Compound; Space group; Functional; Result
rhombohedral Li2Ti3N4; R-3m; r²SCAN; V/N 9 Å^3/atom
Pd3CuZn5; C2/m; r²SCAN; "G-modulus 34 GPa; modulus of elasticity 95 GPa"